Computed values

With r2SCAN+rVV10 on rev-vdW-DF2 geometries, we obtain for an ordered monolayer of the phosphonic acid C11H23O3P (R-PO(OH)2 → RPO3H* + H*, R = undec-10-enyl, H* on a surface anion) on bare monoclinic WO3(001) (remark: this kind of calculation missed its lab check; at one density or more, protons moved, so the layer isn't quite the equation's product) a packing density with the lowest energy per molecule (out of 1.84 and 3.69) of 1.84 molecules/nm².

With TASK on r2SCAN geometries, we obtain for ZnTe (space group F-43m) doped with 2.8×10²⁰ cm⁻³ Sb occupying 1.56% of the Te sublattice (without spin-orbit coupling, r2SCAN+rVV10 cell size and shape kept as before doping, periodically spaced neutral dopants) (remark: not checked against measurements; its carriers are neither clearly free nor bound; the valence band edge is ill-defined) a shift on doping of the lowest level into which the valence band edge splits of -0.246 eV, a spectral weight of the lowest level into which the valence band edge splits of 21 %, a shift on doping of the second-lowest level into which the valence band edge splits of 0.123 eV and a spectral weight of the second-lowest level into which the valence band edge splits of 78 %.

With ωB97M-V/SMD//B3LYP-D4 with 12 explicit outer waters, we obtain for the water-solvated [Sr(C5H7O2)(OH)(H2O)5] complex (dodecahedral, singlet, ligand bound by 2 carbonyl O; ligand, in any protonation state: acetylacetonate) a total intrinsic atomic orbital charge on the outer waters of -0.13 e.

With HSE06 hybrid DFT, we obtain for the nitrogen-sulfur pair (N_O–S_O) in monoclinic HfO2 (charge 0, spin 1/2, on the O site with 4 Hf at a mean 2.20 Å and the O site with 3 Hf at a mean 2.08 Å, about C1 symmetry, nucleus: N with 4 Hf at 2.14 to 2.33 Å, part of the defect and with the most spin) (remark: this charge is never the stable one) a net p spin on the atom (in its PAW sphere) of 0.306 electrons.

With binary-encounter-Bethe (BEB) theory on G0W0 levels//ωB97X-D3(BJ), we obtain for gaseous SbCl2(NHMe) (name: dichloro(methylamido)antimony) (remark: not checked against measurements) a total electron-impact ionization cross section at 70 eV of 17.0 Å², a total electron-impact ionization cross section at 100 eV of 16.2 Å², a total electron-impact ionization cross section at 200 eV of 12.4 Å², a total electron-impact ionization cross section at 500 eV of 7.06 Å² and a total electron-impact ionization cross section at 1000 eV of 4.22 Å².

Calculations on the reaction CH3CH2OH* → CH3CH2O* + H* on Ru(0001) precovered with 9.8 CO per nm² (1.02 nm² cell) with harmonic transition-state theory on r2SCAN+rVV10//rev-vdW-DF2 (remark: the same calculation in rev-vdW-DF2 missed its lab check on clean surfaces' barriers; the barrier may be too high, as the path starts above the reactants' lowest state) yield a log10 of the forward rate constant in s⁻¹ (200 °C) of 3.1, a log10 of the forward rate constant in s⁻¹ (300 °C) of 4.9, a log10 of the forward rate constant in s⁻¹ (400 °C) of 6.1 and a log10 of the backward rate constant in s⁻¹ (300 °C, per site at unit coverages) of 0.3.

With r2SCAN+rVV10, we obtain for a short-circuited W(110)/Hf0.5Zr0.5O2(001)/W(110) capacitor with a polar Pca2_1 film (N = 8 cation planes, ordered solid solution, bcc W coherently strained to the film, abrupt single-domain slab, polarization measured from cubic Fm-3m fluorite, P along bottom→top, one O atom inserted between cation planes 1 and 2 from the bottom, one O per 79 Å² in-plane, neutral cell, planes indexed from the interface the polarization points away from) (remark: not checked against measurements) a density of states at the Fermi level in cation plane 7 of 0.0090 per eV per cation and a density of states at the Fermi level in cation plane 8 of 0.21 per eV per cation.

With HSE06 hybrid DFT, we obtain for Si on Al's site next to Zn on Al's site in alpha-Al2O3 (R-3c) (in its lowest form at each charge) (remark: the supercell may bias an open shell's anisotropy; its two charges lie on unlike sites or axes; not checked against measurements) a transition level above the valence band top at a hydrostatic volume change of -1.5% (+1/0) of 0.571 eV, a transition level above the valence band top at a hydrostatic volume change of +1.5% (+1/0) of 0.559 eV, a transition level above the valence band top at -2% biaxial strain in the (001) plane (+1/0) of 0.540 eV, a transition level above the valence band top at +2% biaxial strain in the (001) plane (+1/0) of 0.399 eV, a transition level above the valence band top at -1% strain under uniaxial stress along [100] in the most favourable orientation (+1/0) of 0.582 eV and a transition level above the valence band top at +1% strain under uniaxial stress along [100] in the most favourable orientation (+1/0) of 0.559 eV.

Calculations on lutetium-doped ZrO2 in the polar Pca2_1 phase, Lu on 6.25% of cation sites with compensating V_O on 1.56% of O sites (coherent with the (111) plane of the polar phase at +2% biaxial strain, in its own most stable orientation, one SQS supercell (Zr30Lu2O63)) with r2SCAN+rVV10 (remark: not checked against measurements) yield a computed band gap (counting any defect levels) of 3.81 eV.

Calculations on the aqueous cleavage of the Si-N bond of SiF3-N(SiH3)2 (a cluster model of silicon nitride) by H3PO4 (1 further explicit water, etchant at 1 mol/L, associative path) with LC-ωPBE-D3(BJ)/SMD//B3LYP-D4 (remark: this method missed its lab check; the change with temperature is unreliable; ωB97M-V's Si-N barriers are far below those from measured etch rates) yield a log10 of the Eyring rate per bond in s⁻¹ (80 °C, 1 mol/L of etchant) of 5.8 and a log10 of the Eyring rate per bond in s⁻¹ (160 °C, 1 mol/L of etchant) of 5.1.

With PBEsol (partly with r2SCAN force constants) + T-matrix and Boltzmann transport, we obtain for interstitial H in rutile GeO2 (P42/mnm) (charge +1, no free-carrier scattering, 1e20 defects/cm³, averaged over directions) (remark: the same calculation in r2SCAN missed its lab check on dopants that give free carriers; the defect's scattering is probably a little low) a lattice thermal conductivity at 300 K (free paths limited by boundaries to 20 nm) of 13.0 W/(m K), a lattice thermal conductivity at 300 K (free paths limited by boundaries to 100 nm) of 23.0 W/(m K) and a lattice thermal conductivity at 300 K (free paths limited by boundaries to 1000 nm) of 34.2 W/(m K).

Calculations on manganese in an interstitial position in HfZrO4 (Cmmm) (under the most favourable growth conditions for the dopant, Δμ_Mn = 0 eV relative to the elemental phase) with r2SCAN with HSE06 band edges (remark: a lower state may be missing; an unsure finite-size correction; not checked against measurements) yield a formation energy with Fermi level at valence band top (charge +4) of -9.73 eV.

Calculations on an N atom (in C2H6N; bonded to 2 C, and to Ge of the surface) of reacted Sn(NMe2)4 (split into C6H18N3Sn (on Ge) and C2H6N (on Ge)) on bare (100)-oriented germanium surface with asymmetric dimers in a primitive (2×2) pattern (surface concentration Γ = 0.78 nm⁻²) with HSE06 ΔSCF on r2SCAN+rVV10 geometries (remark: its lab check passed, but had no case like this; other products may be lower) yield a core-level N 1s binding energy (from the vacuum level of the adsorbate-free surface, calibrated to one measured line) of 402.62 eV.

With r2SCAN+rVV10, we obtain for the reaction Si-O + H2O → Si-OH + H-O of one molecule with one Si-O bond in amorphous TiSi2O6 network (at one 1.64 Å bond picked for a low product, with the attacked Si bonded to 4 O, and the leaving O to 1 Si and 1 Ti at an angle of 140° to the bond, with the molecule beside it, before it reacts) (remark: a learned potential made the glass; other bonds change too) a Bader charge of the attacked Si of 3.25 e, a Bader charge of the leaving O of -1.39 e, a Bader charge of the molecule's O of -1.30 e and a Bader charge of the transferred H of 0.68 e.

Calculations on Mn_2 cluster supported on a MoTe2 monolayer (most stable configuration found, no reaction with the surface) with r2SCAN+rVV10 (remark: this method missed its lab check; an atom lies within the surface; includes the cost of raising sunken adatoms to the surface; rests on an intact structure that is metastable against reacting with the surface; its magnetic state differs between methods; the flat form isn't level) yield a binding energy per atom against isolated adatoms (positive if bound) of -0.73 eV and an energy to detach one atom as an isolated adatom of -1.46 eV.

With finite-field PBEsol, we obtain for those unreacted O-H bonds that were held in place (4 per cell) around the step O-H* + SiMe2(NMe2)2 → O-SiMe(NMe2)2* + CH4 on α-cristobalite SiO2(101) slab bearing 4.9 single silanols (≡Si-OH) per square nanometer of surface (cell area 1.6 nm²) (remark: not checked against measurements; the product may have lower forms; each bond is taken as a local mode) a summed infrared intensity of their stretches (after the step, field normal to the surface) of 18 km/mol.

Calculations on an O atom (bonded to 3 In and 1 Zn; 3.08 Å from the defect) at an O vacancy holding two H (charge 0; as two H on metals; the missing O was bonded to 2 In, 1 Ga and 1 Zn; nearest metals In at 2.0 Å, In at 2.2 Å, Ga at 2.3 Å, Zn at 2.8 Å and Ga at 3.3 Å) in non-crystalline In–Ga–Zn oxide with [In]:[Ga]:[Zn] = 3:1:2 with r2SCAN meta-GGA (remark: such values missed their lab check; a learned potential made the glass; includes a lasting rearrangement of the glass) yield a quadrupole coupling C_Q of ¹⁷O of 2.30 MHz and a field-gradient asymmetry η of 0.58.

Calculations on MgZnO2:W (space group Pmc2₁) with W substituting 6.25% of Mg, [W_Mg] = 1.3×10²¹ cm⁻³ (long-range-ordered alloy, q = 0 dopant with periodic images, r2SCAN lattice of the undoped host, site point group m, no SOC) with HSE06 on r2SCAN geometries (remark: not checked against measurements; another form is close in energy, and other methods may prefer it) yield a mean energy of the majority-spin W d level in the conduction band (above the valence band edge) of 6.02 eV, a bottom of the majority-spin W d level in the conduction band (above the valence band edge) of 5.85 eV, a top of the majority-spin W d level in the conduction band (above the valence band edge) of 6.22 eV, a filling of the majority-spin W d level in the conduction band of 0.0 % and a share on W of the majority-spin W d level in the conduction band of 58 %.

With rev-vdW-DF2, we obtain for the reaction CH3N(CH3)CH2CHN(CH3)CH3* → CH3N(CH3)CH2CH* + N(CH3)2* on Ni/Si-terminated NiSi(010) (axes b < a < c) a N-C distance in the transition state (breaking bond) of 2.21 Å, a magnitude of the transition state's imaginary frequency (rigid slab) of 299 cm-1, a net Bader charge on the adsorbate in the transition state of -1.23 e and a zero-point correction to the forward barrier of -0.12 eV.

With r2SCAN-D4//ωB97X-D3(BJ), we obtain for the gas-phase dissociative electron attachment e⁻ + MnCp(CO)(PF3) → MnCp(CO)⁻ + PF3 (remark: not checked against measurements; a ground state's spin is unsure) a thermochemical threshold energy at 0 K of 0.53 eV.

With r2SCAN meta-GGA, we obtain for Re on Ni's site in amorphous Ni50Zr50 (mean over sites) (remark: not checked against measurements; a learned potential made the glass; only 1 site gave a value; sites were chosen for an easy hop of the host's atom) a binding energy to a neighbouring Ni vacancy (positive if they attract) of -0.13 eV and a barrier to hop into a neighbouring Ni vacancy of 0.75 eV.

With RPBE//r2SCAN+rVV10, we obtain for the reaction F(g) → F(surface) on F adsorbed on clean Ag(100), coverage 6.0 nm⁻² (1.33 nm² surface cell) (remark: r2SCAN+rVV10 missed its lab check) a mean reaction energy (from zero up to this coverage) of -3.26 eV.

Calculations on an O atom (bonded to 1 In and 3 Zn; 3.16 Å from the defect) at interstitial H (charge -1; as H on metal; nearest metals In at 1.8 Å, Zn at 2.6 Å, In at 3.1 Å, Zn at 3.1 Å and Zn at 3.1 Å) in amorphous ternary oxide containing indium and zinc in a mole ratio of 1 to 1 with LAK on r2SCAN geometries (remark: such values missed their lab check; a learned potential made the glass; usually not the lowest form at this charge) yield a quadrupole coupling C_Q of ¹⁷O of -2.55 MHz.

Calculations on the O atom (of those within 4 Å) whose 1s level changes most at an O vacancy (charge +2) in non-crystalline In–Ga–Zn oxide with [In]:[Ga]:[Zn] = 1:1:2 with r2SCAN ΔSCF (remark: not checked against measurements; a learned potential made the glass; some sites aren't minima in HSE06; most sites include a lasting rearrangement of the glass) yield a scatter (1σ) of the core-level O 1s binding-energy shift (over 35 sites) of 0.48 eV.

With r2SCAN meta-GGA, we obtain for migration of the cobalt interstitial in hafnon (HfSiO4) (path: the lowest for long-range travel along one line, charge 0) (remark: a rival form or path lies close; the supercell may bias an open shell's anisotropy; not checked against measurements) a migration barrier at a hydrostatic volume change of -1.5% of 0.544 eV, a migration barrier at a hydrostatic volume change of +1.5% of 0.507 eV, a migration barrier at -2% biaxial strain in the (001) plane of 0.635 eV, a migration barrier at +2% biaxial strain in the (001) plane of 0.407 eV, a migration barrier at -1% strain under uniaxial stress along [100] in the most favourable orientation of 0.534 eV and a migration barrier at +1% strain under uniaxial stress along [100] in the most favourable orientation of 0.484 eV.

Calculations on InAlP2 in space group P-4m2 doped to 6.8×10²⁰ cm⁻³ with Ge on the P sublattice (3.12% of sites) (ordered alloy, periodic array of neutral dopants, at the undoped r2SCAN lattice, site symmetry mm2) with r2SCAN meta-GGA (remark: not checked against measurements) yield a mean nearest-neighbor distance of Ge of 2.540 Å, a shortest nearest-neighbor distance of Ge of 2.439 Å, a longest nearest-neighbor distance of Ge of 2.640 Å, a displacement of Ge from the lattice site of 0.12 Å, a magnetic moment per dopant of 0.99 μB and a mean nearest-neighbor distance of the replaced atom in the undoped host of 2.463 Å.

Calculations on a Janus WSSe homobilayer with atomic sequence S-W-Se-Se-W-S and stacking sequence AbA BcB from bottom to top (4 GPa out-of-plane compression, bottom-to-top site notation, anions capitalized) with optB86b-vdW (remark: not checked against measurements) yield an electrostatic potential step (vacuum above minus below) of -78.0 mV, an interlayer shear mode of rigid layers of 24.2 cm-1, an interlayer breathing mode of rigid layers of 42.8 cm-1, a splitting of the top two valence bands at K of 105 meV and a mean electrostatic potential at the upper layer's atoms minus the lower's of -74.0 mV.

With HSE06 hybrid DFT, we obtain for migration of the boron interstitial in CdTe (path: the lowest for long-range travel, charge +3) (remark: not checked against measurements) a lowest principal value of the saddle's elastic dipole less the ground state's orientation average (positive if it expands the crystal) of -7.3 eV, a middle principal value of the saddle's elastic dipole less the ground state's orientation average (positive if it expands the crystal) of -6.5 eV and a highest principal value of the saddle's elastic dipole less the ground state's orientation average (positive if it expands the crystal) of -1.9 eV.

With rev-vdW-DF2, we obtain for the band of the rock of CH3 bonded to Si (mixed with the rock of CH3 bonded to Ga; 2 modes per cell) at the reacting site after the step Ga(CH3)3(g) → Ga(CH3)2* + CH3* (at two bonded surface atoms (bare Si and bare Si)) on (110)-oriented silicon with hydrogen surface termination outside the reaction site (cell area 1.3 nm²) (remark: the product may have lower forms) a harmonic wavenumber (intensity-weighted mean) of 763 cm-1.

With r2SCAN meta-GGA, we obtain for an O atom (bonded to 1 Ga and 2 Zn; 2.35 Å from the defect) at interstitial H (charge -1; as a hydroxyl; nearest metals Zn at 2.3 Å, Zn at 2.4 Å, Zn at 2.4 Å, Zn at 2.7 Å and Ga at 2.9 Å) in amorphous ternary oxide containing gallium and zinc in a mole ratio of 1 to 2 (remark: such values missed their lab check; a learned potential made the glass; it may ionize in a larger cell; metals trap two of the electrons, and in HSE06 such forms are almost never as stable as charge +1; includes a lasting rearrangement of the glass) a quadrupole coupling C_Q of ¹⁷O of 5.29 MHz and a field-gradient asymmetry η of 0.32.

Calculations on a Ga atom (with a share of the trapped electrons; neighbours O at 1.86, 1.94, 1.97 and 2.02 Å; nearest metal Ga at 2.60 Å; 1.61 Å from the defect) at an O vacancy (charge 0; the missing O was bonded to 3 Ga; nearest metals Ga at 1.4 Å, Ga at 1.6 Å, Ga at 2.0 Å, Ga at 2.8 Å and Zn at 3.1 Å) in amorphous ternary oxide containing gallium and zinc in a mole ratio of 5 to 1 with r2SCAN ΔSCF (remark: not checked against measurements; a learned potential made the glass) yield a core-level Ga 2p binding-energy shift (relative to its element's mean in the defect-free film) of -0.53 eV.

With r2SCAN+rVV10//rev-vdW-DF2, we obtain for the conversion of adsorbed Rh(acac)(CO)2 into Rh(CH3C(O)CHC(CH2)O)(CO)2* and H* on Rh(211) pre-covered with 7.9 O atoms nm⁻² (1.78 nm² cell, acac: acetylacetonate) (remark: the same calculation in rev-vdW-DF2 missed its lab check on clean surfaces' barriers; the surface itself rearranges; the layer rearranges into a higher form than its reference, and a lower one may exist; the slab's lower magnetic state isn't used) an activation barrier from the adsorbed reactant of 0.91 eV.